Calculated properties

crystal  symmetry  case  method  result
Li₃ZnSn(112̄0)  R3m, #160  9.1 Å thick film  PBEsol  surface energy 0.86 J/m²
Al3V3C4O4  Pm  neutral V vacancy (next to 2 C and 3 O), 28-atom cell  optB88-vdW  density of states within about 0.4 eV of the Fermi level 0.214 states/eV per atom; spin polarisation near the Fermi level 46.07 %; net spin moment of the cell 2.461 μB; largest spin moment on one atom 1.103 μB